Computed values

Crystal & Symmetry & System & Functional & Remark & Result & experiment \\
\hline
hafnium oxide (HfO2) & P4_2/nmc, #137 & under biaxial strain of +2% in the (001) plane & CHGNet 0.3.0 (machine-learned potential) & - & softest optical mode frequency at q = 0 (negative if unstable) -57.15 cm⁻¹ & - \\
TaNbSe5 & Pm & - & SevenNet-0 (machine-learned potential) & - & softest optical mode frequency at q = 0 (negative if unstable) -50.10 cm⁻¹ & - \\
ReLi2Cl6 & R-3 & - & rVV10 & not the ground state & softest optical mode frequency at q = 0 (negative if unstable) 82.46 cm⁻¹ & - \\
Zn8SSe4Te3 & P3m1 & - & PET-OMat-S (machine-learned potential) & - & softest optical mode frequency at q = 0 (negative if unstable) 21.53 cm⁻¹ & - \\
BiSbTe3 & - & two-dimensional structure, both in-plane lattice constants changed by +3.2% & PET-OMAD-S (machine-learned potential) & - & softest optical mode frequency at q = 0 (negative if unstable) 40.95 cm⁻¹ & - \\
alpha-quartz SiO2 & P3221 & +0.8% biaxial strain in the (0001) plane & GGA-PBE & - & softest optical mode frequency at q = 0 (negative if unstable) 110.3 cm⁻¹; direction-averaged optical dielectric constant 2.401 & unstrained SiO2 (α-quartz, P3121): electronic permittivity 2.4 \\
titanium nitride (TiN) & - & uniaxial [111] strain of -3.6% & GGA-PBE & - & softest optical mode frequency at q = 0 (negative if unstable) 518.9 cm⁻¹ & - \\
Pb3Zr2O7 & I4/mmm & - & GGA-PBEsol & - & softest optical mode frequency at q = 0 (negative if unstable) -112.6 cm⁻¹ & - \\
cadmium chloride (CdCl2) & - & two-dimensional structure, in-plane uniaxial ε = +1%, ⊥ shortest lattice translation & SevenNet-0+D3(BJ) (machine-learned potential) & - & softest optical mode frequency at q = 0 (negative if unstable) 110.2 cm⁻¹ & - \\
Li3Au & Fm-3m & - & SCAN & doubtful & softest optical mode frequency at q = 0 (negative if unstable) 169.4 cm⁻¹ & - \\
epsilon-FeSi & P213 & -4.5% uniaxial strain along [111] & vdW-DF2 & - & softest optical mode frequency at q = 0 (negative if unstable) 198.9 cm⁻¹ & - \\
gray Se & - & - & MS2 & - & softest optical mode frequency at q = 0 (negative if unstable) 92.29 cm⁻¹ & - \\
GaAl2AsSb2 & Pm & - & GGA-PBE & - & softest optical mode frequency at q = 0 (negative if unstable) 47.12 cm⁻¹ & - \\
GaAlAsSb & Pmm2, #25 & - & GGA-PBE & - & softest optical mode frequency at q = 0 (negative if unstable) 68.83 cm⁻¹ & - \\
HgTiPt2 intermetallic & Fm-3m, #225 & - & GGA-PBEsol & - & softest optical mode frequency at q = 0 (negative if unstable) 74.29 cm⁻¹ & - \\
TaNb3CO3 & R3m, #160 & - & MACE-MPA-0 (machine-learned potential) & - & softest optical mode frequency at q = 0 (negative if unstable) 58.18 cm⁻¹ & - \\
Tl2FBr & P4/mmm, #123 & - & SevenNet-0 (machine-learned potential) & - & softest optical mode frequency at q = 0 (negative if unstable) -107.0 cm⁻¹ & - \\
Ge2SSe3 & C2 & - & PET-MAD-S 1.6 (machine-learned potential) & - & softest optical mode frequency at q = 0 (negative if unstable) 60.73 cm⁻¹ & - \\
TaTi3O8 & Cmmm & - & PET-OMat-S (machine-learned potential) & - & softest optical mode frequency at q = 0 (negative if unstable) 100.3 cm⁻¹ & - \\
anti-Ruddlesden-Popper Sr4P2O & I4/mmm, #139 & - & r²SCAN & - & softest optical mode frequency at q = 0 (negative if unstable) 56.52 cm⁻¹ & - \\
Mg2GeCoO4 & R3m, #160 & - & SevenNet-l3i5 (machine-learned potential) & - & softest optical mode frequency at q = 0 (negative if unstable) -83.02 cm⁻¹ & - \\
lithium tin molybdenum oxide (Li2SnMoO6) & R-3, #148 & under biaxial strain of -3% in the (0001) plane & PET-OMAD-S (machine-learned potential) & - & softest optical mode frequency at q = 0 (negative if unstable) 167.3 cm⁻¹ & - \\
CsPbIF2 & P4/mmm, #123 & - & GGA-PBE & - & softest optical mode frequency at q = 0 (negative if unstable) -144.0 cm⁻¹ & - \\
magnesium cadmium zinc oxide (MgCd2ZnO4) & Pm, #6 & - & MACE-MPA-0 (machine-learned potential) & - & softest optical mode frequency at q = 0 (negative if unstable) 57.75 cm⁻¹ & - \\
gallium antimonide (GaSb) & - & under biaxial strain of -2% in the (001) plane & LDA & - & softest optical mode frequency at q = 0 (negative if unstable) 236.3 cm⁻¹ & - \\
ZnFeO2 & P4/mmm & - & MACE-MPA-0 (machine-learned potential) & - & softest optical mode frequency at q = 0 (negative if unstable) -290.7 cm⁻¹ & - \\
As2AlNP2 & P3m1 & - & GGA-PBEsol & - & softest optical mode frequency at q = 0 (negative if unstable) 31.26 cm⁻¹ & - \\
purple gold (AuAl2) & - & uniaxial [001] strain of -0.75% & GGA-PBE & - & softest optical mode frequency at q = 0 (negative if unstable) 220.9 cm⁻¹ & - \\
NaCl-type LiH & - & uniaxial [110] strain of +1.5% & LDA & - & softest optical mode frequency at q = 0 (negative if unstable) 634.5 cm⁻¹ & - \\
wurtzite CuCl & P6_3mc, #186 & - & GGA-PBE & - & softest optical mode frequency at q = 0 (negative if unstable) 46.41 cm⁻¹ & - \\
tantalum tin sulfide (TaSnS2) & P6_3/mmc, #194 & - & GGA-PBEsol & - & softest optical mode frequency at q = 0 (negative if unstable) 15.59 cm⁻¹ & - \\
BiSbI6 & - & two-dimensional structure & PET-OMat-S (machine-learned potential) & - & softest optical mode frequency at q = 0 (negative if unstable) 26.54 cm⁻¹ & - \\